DFT results

monoclinic HfO2 (P21/c), Ti on Hf's site, charge -1, spin 1/2, about C1 symmetry, nucleus: Hf with 7 O at 2.04 to 2.29 Å, 3.22 Å from the atom with the most spin | HSE06 | Voronoi atomic spin population ρ: 0.000 electrons